DFT results

Q: What does DFT (r2SCAN) give for Mn2FeS3 (manganese iron sulfide) (I4/mmm, no. 139)?
A: The density is 4.34 g/cm³, the energy above competing phases is 93 meV/atom and the cohesive energy is 4.17 eV/atom.

Q: What does r2SCAN+rVV10 give for Ag2SeO3 (P21/c)?
A: The net moment is 0.00 μB per atom.

Task: estimate the DFT (r2SCAN) result for the (310) facet of CuTi2Te4 (copper titanium telluride) (Fd-3m, no. 227).
Answer: surface energy 0.48 J/m²

Q: What does r2SCAN+U give for CaCuFeLaO5 (P4mm, no. 99)?
A: The energy of formation is -2.42 eV per atom.

Task: estimate the G₀W₀@r2SCAN result for GeNaS4Sc (Pnma, no. 62) (gap: G0W0, wavelength: 589, thickness: 500).
Answer: calculated band gap by G0W0 to which the spectrum is moved 3.12 eV

Q: What does DFT (r2SCAN) give for Al3N5NiSi (Pmna, no. 53)?
A: The net moment is 0.00 μB per atom.

Q: What does DFT (r2SCAN) give for BaZnO (barium zinc oxide) (P4/nmm, no. 129)?
A: The volume is 19.8 Å³ per atom.

Q: What does r2SCAN+rVV10 give for TlGaSe2 (thallium gallium selenide) (P4_12_12, no. 92)?
A: The density is 6.47 g/cm³, the energy above competing phases is -81 meV/atom and the cohesive energy is 3.37 eV/atom.
When TlGaSe2 (C2/c) is measured, the density is 6.4 g/cm³.

Q: What does DFT (r2SCAN) give for W6Ge (tungsten germanide) (P4/nmm, no. 129)?
A: The volume is 15.7 Å³ per atom.

Task: estimate the r2SCAN+rVV10 result for Mn2NbSi (manganese niobium silicide) (Fm-3m, no. 225).
Answer: density 7.77 g/cm³, energy above competing phases 204 meV/atom, cohesive energy 4.90 eV/atom and states at Fermi level 0.67 per eV per atom

Task: estimate the DFT (r2SCAN) result for MnFePd2 (P4/mmm).
Answer: bulk modulus 151 GPa

Q: What does r2SCAN+rVV10 give for CrCs8FN9O5(101) (P1, no. 1) (non-spin-polarized)?
A: The surface energy is 0.25 J/m².

Q: What does DFT (r2SCAN) give for La2AgIn intermetallic (Fm-3m, no. 225) (remark: the magnetic order is undecided)?
A: The largest atomic moment is 0.08 μB, the magnetisation is 0.03 T, the size of the spin polarisation at Fermi level is 44 % and the lead of parallel spins over the best other order is 2 meV per magnetic atom.

Task: estimate the r2SCAN+rVV10 result for AsGaO5Si (R3, no. 146).
Answer: density 3.86 g/cm³, energy above competing phases 57 meV/atom and cohesive energy 5.31 eV/atom

Q: What does DFT-PBEsol give for Y2CrCo3 (R-3m)?
A: The bulk modulus is 141 GPa.

Task: estimate the diffusion Monte Carlo on cohesion (with LDA's fixed nodes, against r2SCAN) result for LiBe4N3 (lithium beryllium nitride) (R-3m, no. 166).
Answer: correction by diffusion Monte Carlo to the cohesive energy -0.16 eV per atom

Q: What does DFT (r2SCAN) give for Dy2GeO6Pd (P4_2/mnm, no. 136) (remark: 4f moments left out)?
A: The net moment is 0.00 μB per atom.

Task: estimate the DFT (r2SCAN) result for MgNb intermetallic (P4/nmm, no. 129).
Answer: volume 20.4 Å³ per atom

Q: What does DFT (r2SCAN) give for Au7Sn2C (P-3)?
A: The energy of formation is 0.24 eV per atom.

Q: What does DFT (r2SCAN) give for Sn (P4_2/ncm, no. 138)?
A: The net moment is 0.00 μB per atom.

Q: What does DFT (r2SCAN) give for CaTiAs2 (calcium titanium arsenide) (R-3m, no. 166)?
A: The energy of formation is -1.18 eV per atom.

Q: What does DFT (r2SCAN) give for Zn3TiO5 (Pmma)?
A: The volume is 11.0 Å³ per atom.

Q: What does DFT (r2SCAN) give for FeGaIrO6Sc (P3m1, no. 156)?
A: The calculated band gap is 0.29 eV.

Q: What does DFT (r2SCAN) give for MoGa2As4 (molybdenum gallium arsenide) (I-4, no. 82)?
A: The density is 5.27 g/cm³, the cohesive energy is 3.16 eV/atom and the states at Fermi level is 0.294 per eV per atom.